DFT results

Q: What does r²SCAN give for Cu2CdSnO4 [Imm2, #44] (remark: not the ground state)?
A: The volumetric mass density is 5.544 g/cc, the ⟨d_NN⟩ is 1.991 Å, the cell parameter a is 5.476 Å, the b is 5.511 Å, the c-axis lattice parameter is 8.381 Å and the Cu-site bond length averaged over the 4 nearest neighbours is 1.938 Å.